First-principles data

At the PET-OMat-S+D3(BJ) (machine-learned potential) level, rhombohedral Rb5CuBi2 (#166) shows a formation enthalpy of -0.2 eV atom⁻¹.

According to HSE06, a phosphorus-for-nitrogen substitution (P_N) (site 2 of 2) in phenacite-type Ge3N4 (site fraction 1/24) has a computed largest spacing between adjacent energy levels near the Fermi level of 2.164 eV and a computed energy gap between occupied and unoccupied states of 2.164 eV.

At the PBEsol level, trigonal Zn2SnGeW2O12 (#147) shows a transverse sound velocity vt of the polycrystalline aggregate of 3.434 km/s and an elastic Debye temperature θD of 519.0 K.

At the r²SCAN level, perovskite KFeF3 (remark: doubtful: the run may have ended in a false, metastable or unconverged electronic or spin state) shows a density of states N(E) averaged over approximately EF ± 0.4 eV of 0.652 states/eV per atom.

At the HSE06 level, the (10-10) facet of hexagonal TaWCo4 (#186) (8.1 Å thick) shows a density of states N(E) averaged over approximately EF ± 0.2 eV of 0.735 states/eV per atom.

At the r²SCAN level, Cd4At7Cl (P1) shows a mean atomic volume of 45 Å³/atom.

According to r²SCAN, the (001) surface of FrCdI3 (C2/m) (12.2 Å film) has an electron affinity (EA) of 2.6 eV.

According to SOGGA, monoclinic HfTi2MoN4 (#10) has a mean atomic volume of 10 Å³/atom.

According to PBEsol, the (0001) facet of rhombohedral TiW3 (#166) (5.5 Å thick) has a density of states N(E) averaged over approximately EF ± 0.2 eV of 1.155 states/eV per atom.

According to r²SCAN, tetragonal ScHf2Ga9 (#123) has a density of states N(E) averaged over approximately EF ± 0.4 eV of 0.323 states/eV per atom.

According to LDA, a bismuth-for-antimony substitution (Bi_Sb) in double perovskite Ba2YSbO6 (site fraction 1/4) (remark: doubtful: it includes the strain energy of another functional's geometry) has a substitutional energy of 2.7 eV.

At the PBEsol level, a gold-for-nickel substitution (Au_Ni) in wolframite-type NiMoO4 (site fraction 1/4) (remark: not the ground state; doubtful: the moment doesn't fit the electron count, so bands are partly filled on this k-mesh) shows a net magnetic moment of the simulation cell (spin only) of 5.64 Bohr magnetons and a largest local spin magnetic moment μ_spin of 1.466 Bohr magnetons.

According to MACE-MPA-0 (machine-learned potential), a palladium-for-titanium substitution (Pd_Ti) in L12 TiPt3 (#221) (site fraction 1/8) has a substitutional energy of 2.7 eV.

According to r2SCAN+rVV10, a neutral S vacancy (site 3 of 4) in Pb3SnS4 (Pm) (32-atom cell, from the pure elements) has an energy of formation of 2.3 eV.

At the MACE-MPA-0 (machine-learned potential) level, orthorhombic K2AgAuS2 (#38) shows a Poisson's ratio (Voigt–Reuss–Hill average) of -0.334, a polycrystalline longitudinal elastic wave velocity vl of 2.264 km/s, a transverse sound velocity vt of the polycrystalline aggregate of 1.790 km/s and an elastic Debye temperature θD of 190.0 K.

According to HSE06, the (100) facet of tetragonal RbLiCl2 (#129) (7.1 Å thick) has an electron affinity (EA) of 1.3 eV.

At the LDA level, a cadmium-for-tin substitution (Cd_Sn) in cubic Ti3Sn (#221) (site fraction 1/8) (remark: doubtful: it includes the strain energy of another functional's geometry) shows a substitutional energy of 0.9 eV.

At the SevenNet-l3i5 (machine-learned potential) level, orthorhombic Cu2O3 (#43) shows a bulk modulus of 85 GPa.

According to SevenNet-l3i5+D3(BJ) (machine-learned potential), a neutral Se vacancy (site 1 of 2) in KBiSe2 (R3m) (28-atom cell, from the pure elements) has an energy of formation of 1.9 eV.

At the LDA level, In2Ga6AsP3Sb4 (Fmm2) (remark: doubtful: it includes the strain energy of another functional's geometry) shows a mixing enthalpy with respect to P-4m2 InGa3P2Sb2 and P-4m2 InGa3As2Sb2 of 0.630 meV/atom.

According to r²SCAN, Ti2In (I4/mmm) has a mean atomic volume of 18 Å³/atom.

At the HSE06 level, the (11-20) facet of rhombohedral SnGe4S2Se3 (#160) (3.9 Å thick) shows a computed energy band gap of 1.6 eV.

At the PBEsol level, an aluminum-for-cobalt substitution (Al_Co) in orthorhombic CoGaGe (#62) (site fraction 1/8) shows a substitutional energy of 1.1 eV.

At the PBEsol level, a silver-for-nickel substitution (Ag_Ni) (next to 2 In, 8 Ni and 2 Ta) in tetragonal TaNi6In (#123) (site fraction 1/24) shows a density of states N(E) averaged over approximately EF ± 0.4 eV of 0.427 states/eV per atom.

At the HISS+SOC level, the (111) facet of cubic YbPb3 (#221) (8.3 Å thick) (remark: doubtful) shows a density of states N(E) averaged over approximately EF ± 0.2 eV of 0.508 states/eV per atom.

At the vdW-DF3-opt2 level, Nb substituting for Si in fluorite-type CoSi2 (Fm-3m) (1 in 16) shows a substitutional energy of 0.5 eV.

At the DSH level, a neutral vacancy on the cesium sublattice (V_Cs) (next to 6 H) in monoclinic Cs5H4Br (#12) (calculated in a cell of 30 atoms) shows a computed largest spacing between adjacent energy levels near the Fermi level of 4.138 eV, a net magnetic moment of the simulation cell (spin only) of 1 Bohr magnetons and a largest local spin magnetic moment μ_spin of 0.188 Bohr magnetons.

At the r²SCAN level, neutral antisite tin on the cobalt sublattice (Sn_Co) in monoclinic La3Co2Sn7 (#10) (24-atom cell, chemical potentials of the pure elements) shows an energy of formation of 1.7 eV.

According to r²SCAN, a neutral vacancy on the silver sublattice (V_Ag) in tetragonal Ca2NiAgC (#123) (calculated in a cell of 30 atoms) has a density of states N(E) averaged over approximately EF ± 0.4 eV of 0.378 states/eV per atom.

According to PBE0@PBE, a sheet of Ga2SeS (R3m) (1 layer) has a computed min. direct gap of 4.000 eV.

At the PBEsol level, Fe4Pt3Pd2 (C2/m) shows a magnetic moment of 1.5 μB per atom.

At the HSE06 level, monoclinic YCu3P2 (#12) (remark: doubtful: it includes the strain energy of another functional's geometry) shows a formation enthalpy of -0.7 eV atom⁻¹.